First-principles data

BLYP gives triclinic BiInSbTe [P-1] (remark: doubtful: it includes the strain energy of another functional's geometry) an energy of mixing from InSb2Te and InBi2Te in the P-1 structure of -4.505 meV/atom.
HSE06 gives In2BiSb3Te2 [P1] (remark: doubtful: it includes the strain energy of another functional's geometry) an energy of mixing from InSb2Te and InBi2Te in the P-1 structure of -3.426 meV/atom.